DFT results

Formula & Space group & System & Theory & Remark & Substitution energy [eV] \\
\hline
yttrium orthoaluminate & R-3c, rhombohedral & Cd dopant on an Al site, 1 in 8 & DFT (LDA) & doubtful: it includes the strain energy of another functional's geometry & 9.4 \\